wurtzite beryllium oxide, Bi_Be center by DFT (r2SCAN) => Bi local moment for q = -4 (PAW sphere) 0.46 Bohr magnetons